DFT results

## Ba2Sc2O5 [P4/mmm], at 6 GPa
LDA results
theoretical min. direct gap: 1.568 eV

## Ba2GeO4 [I4/mmm], on the lattice of Ba2SnO4
HSE06 results
theoretical min. direct gap: 3.932 eV